According to HSE06 on r2SCAN+rVV10 geometries, polar Pca2₁ Hf₀.₅Zr₀.₅O₂ containing Ca on 3.12% of cation sites together with compensating O-site vacancies on 1.56% of O sites (biaxially strained (+2%) (001) film, single Zr₁₆Hf₁₅CaO₆₃ SQS, coherent polarization reversal by exchange of the polar and nonpolar spacer layers) has a calculated band gap (at the transition state) of 5.2 eV.